First-principles data

PBE0@PBE predicts that GaAl2P2As [Imm2] ([001], [100] shear strain component = +4.5%) has a theoretical VBM–CBM gap of 2.52 eV.
optB88-vdW gives Li2BiPO6 [P4/m] (6 GPa) a theoretical VBM–CBM gap of 0.00 eV.
r²SCAN predicts that NbW3S8 [Pmm2] has a theoretical VBM–CBM gap of 0.00 eV.
rev-vdW-DF2 gives InGaAsSb [P3m1] (1.5 GPa) a theoretical VBM–CBM gap of 0.00 eV.
GW (G0W0@PBE) predicts that GaAlAsSb [R3m] has a theoretical VBM–CBM gap of 0.96 eV.
PBE0 predicts that cuprite (Cu2O) (+2% strain applied along the [111] axis) has a theoretical VBM–CBM gap of 2.59 eV. Measurements on unstrained Cu2O (cuprite, Pn-3m) find a band gap of 2.0 eV.
GLLB-SC gives AlBN2 [P3m1] (-2% (0001) biaxial strain) a theoretical VBM–CBM gap of 6.57 eV.
GFN1-xTB (tight binding) gives Mo2SSe3 [P3m1] (+3.6% uniaxial strain along [0001], other dimensions held) (remark: doubtful: it relaxed to a cell whose proportions differ from the given one's by over 8%) a theoretical VBM–CBM gap of 0.37 eV.
LDA (VWN) predicts that alpha-SnO ((001)-plane biaxial strain: -2.25%, cell clamped out of plane) has a theoretical VBM–CBM gap of 0.00 eV. As measured, unstrained SnO (P4/nmm) has a band gap of 0.7 eV (indirect, approximate).
GW (G0W0@PBE) gives BaTiO3 [Amm2] ((001)-plane biaxial strain: +3%, cell clamped out of plane) a theoretical VBM–CBM gap of 3.80 eV. Experimentally, unstrained BaTiO3 (P4mm) has a band gap of 3.05 eV (ceramic, 298 K).
r²SCAN gives Pb3H5Br [Cmc21] (at 4.5 GPa) a theoretical VBM–CBM gap of 0.00 eV.
r2SCAN+rVV10 gives SiO2 [P6_422] (-0.8% (0001) biaxial strain) a theoretical VBM–CBM gap of 6.18 eV. In the lab, unstrained SiO2 (phase not stated) shows a band gap of 9.0 eV (300 K).